First-principles data

dissociation of Al(CH3CH(CH2)CH3)3F* into Al(CH3CH(CH2)CH3)3* and F* on Al/Ir-terminated IrAl(110) by RPBE//rev-vdW-DF2 (remark: this method puts whole depositions too far uphill; a bond is so stretched that an adsorbate may be little more than its pieces) -> surface reaction energy ΔE, each adsorbate in its own cell 0.84 eV